First-principles data

We ran PBEsol on HSE06 geometries on Cr on Si's site in alpha-quartz SiO2 (space group P3221) (charge -2, spin 2, about C2 symmetry, nucleus: Cr with 4 O at 1.97 to 1.98 Å, part of the defect and with the most spin) (remark: not checked against measurements) and found that its ⁵³Cr quadrupole coupling constant is 5.88 MHz.
We ran PBEsol on HSE06 geometries on Cr$_{Ga}$ in monoclinic IGZO (space group #10) (Ga and Zn ordered in rows, charge +1, spin 1, about Cs symmetry, nucleus: Cr with 5 O at 1.75 to 2.09 Å, part of the defect and with the most spin) (remark: not checked against measurements) and found that its ⁵³Cr quadrupole coupling constant is 27.6 MHz.